Simulation summary

formula, case, method, remark, quadrupole coupling C_Q of ¹¹⁵In [MHz]
amorphous InGaZnO4 (cooled at 3 K/ps), "In atom (bonded to 6 O at 2.07 to 2.25 Å), defect-free, quenched sample 2", LAK on r²SCAN geometries, "such values missed their lab check, which had only other elements; a learned potential made the glass", -138